1. GeSiTi2(100) surface in Pmn2_1, 3.7 Å film: BLYP near-Fermi-level density of states (DOS, window half-width ≈ 0.2 eV) 1.134 states/eV per atom
2. Hg2S4SeZn3 in R3m: r²SCAN cell parameter a 3.979 Å, lattice parameter c 49.57 Å, mass density 5.896 g/cc, average distance from each atom to its closest neighbor 2.410 Å, min. internuclear distance 2.309 Å
3. bcc Fe in Im-3m: GGA-PBE near-Fermi-level density of states (DOS, window half-width ≈ 0.2 eV) 0.942 states/eV per atom, mean carrier speed at the Fermi energy 4.135 10⁵ m/s, electron spin polarization in an energy window around EF 45.81 %, highest spin moment of any atom 2.131 μB [lab value: ordered moment = 2.22 μB (bcc, for Fe, polarised neutron diffraction)]
4. BaO6SrTiZr in Pmmm: GGA-PBEsol (remark: doubtful: the cell and its end members may not have kept one structure) ΔE_mix vs. P4/mmm Ba2ZrTiO6 and P4/mmm Sr2ZrTiO6 2.571 meV per atom
5. NaAlSi in P4/nmm, under +0.75% of biaxial strain in the (001) plane: GGA-PBEsol cell parameter a 4.133 Å, lattice parameter c 7.272 Å [lab value: unstrained NaAlSi (anti-PbFCl type, P4/nmm): a = 4.122, c = 7.363 Å (single crystal, single-crystal XRD)]
6. karrooite (MgO5Ti2), (001) face, 5.1 Å film: GGA-PBE valence band maximum below the vacuum level 6.01 eV
7. CdMgO2(10-10) surface in R-3m, 5.4 Å film: GGA-PBE valence band maximum below the vacuum level 4.33 eV
8. HfPt2S6 in P-31m, freestanding sheet, 1 layer: HSE06@PBE calculated smallest direct gap 2.504 eV
9. Co2NbSb2Sc in R3m: GGA-PBE (remark: doubtful: it includes the strain energy of another functional's geometry) ΔHf -0.48 eV/atom
10. GaInSSe in R3m, freestanding sheet, 1 layer: PBE+D3(BJ) (remark: doubtful) valence band maximum below the vacuum level 5.91 eV
11. alpha-AlLiO2(11-20) surface in R-3m, 4.2 Å film: GGA-PBE average distance from each atom to its closest neighbor 1.862 Å, film thickness (nucleus to nucleus) 2.824 Å, min. internuclear distance 1.755 Å
12. LuO6Y3 in R3, point defect F_i[0], 30-atom cell: GGA-PBE maximum host-atom displacement 0.245 Å